Computed values

Calculations on a zinc oxide(11-20) slab in P6_3mc, #186 (ZnO termination above ZnO, from the bulk band edges) with DFT-r2SCAN yield an ionisation energy of 6.1 eV. Experiment gives ZnO (zincite, P63mc) an ionisation energy of 7.8 eV (film, nanostructure, nanocrystalline coating, surface not cleaned in vacuum, XPS valence band edge).
With DFT-HSE06, we obtain for a C10H8CdCl2N2(0 2 1) slab in Pban, #50 (a half-occupied layer of H termination above 2 C, from the bulk band edges) an ionisation energy of 7.3 eV.
Calculations on a CaNiP2O7(1 0 0) slab in P-1, #2 (O termination above O and O, from the bulk band edges) with DFT-HSE06 yield an ionisation energy of 8.1 eV.
With DFT-r2SCAN, we obtain for a CuZn2AlS4(0 0 1) slab in I-42m, #121 (a half-occupied layer of Zn termination above 2 S, from the bulk band edges) an ionisation energy of 5.2 eV.
With r²SCAN+rVV10, we obtain for the (0001) surface of SiP2Se6 in R3 (ending in 3 Se over P, from the bulk band edges) an ionisation energy of 5.9 eV.
Calculations on a Bi2OS2(1 0 0) slab in Cmc2_1, #36 (Bi2OS2 termination above Bi2OS2, from the bulk band edges) with DFT-HSE06 yield an ionisation energy of 5.2 eV.
Calculations on a SrCaSn2O6(1 1 0) slab in Pmn2_1, #31 (Sr (out of SrO) termination above O, O (out of SrO) and O, from the bulk band edges) with DFT-HSE06 yield an ionisation energy of 7.3 eV.
With DFT-HSE06, we obtain for a Rb2Ni(H2P2O7)2·2H2O(0 0 1) slab in P-1, #2 (O termination above HO, from the bulk band edges) an ionisation energy of 8.1 eV.
With r²SCAN+rVV10, we obtain for a Zn2Sn2Sb3P(0 0 1) slab in C2, #5 (a half-occupied layer of Sb termination above Zn, from the bulk band edges) an ionisation energy of 4.3 eV.
Calculations on the (101) surface of Cs2WO4 in Pnma (ending in 2 O over Cs, from the bulk band edges) with DFT-HSE06 yield an ionisation energy of 7.0 eV.
With DFT-HSE06, we obtain for the (001) surface of VO(PO4) in P4/n (ending in O over 4 O, from the bulk band edges) an ionisation energy of 8.7 eV.
Calculations on the (001) surface of Ba2In2O5 in C2/c (ending in half a plane of BaO2 over In, from the bulk band edges) with DFT-r2SCAN yield an ionisation energy of 5.2 eV.
Calculations on the (11-20) surface of CuAuGa2O4 in P-6m2 (ending in CuAuGa2O4 over CuAuGa2O4, from the bulk band edges) with DFT-r2SCAN yield an ionisation energy of 4.8 eV.
With DFT-HSE06, we obtain for a RhSbS(1 1 0) slab in P2_13, #198 (S termination above Rh, from the bulk band edges) an ionisation energy of 5.4 eV.
With DFT-HSE06, we obtain for a Nd3FeGaSe7(11-20) slab in P6_3, #173 (Nd termination above Nd and Se, from the bulk band edges) (remark: 4f levels left out) an ionisation energy of 4.5 eV.
Calculations on a lead titanate(0 1 1) slab in P2_1/m, #11 (Pb termination above O, from the bulk band edges) with DFT-r2SCAN yield an ionisation energy of 5.8 eV. In the lab, PbTiO3 (P4mm) shows an ionisation energy of 6.9 eV (valence band maximum relative to vacuum).